Ac2(CN2)NCl (Cmmm)
functional: r²SCAN
hull distance: 0.0 meV per atom
atomisation energy per atom: 5.87 eV per atom
D_calc: 6.43 g/cc
E_form (SOC): -1.537 eV per atom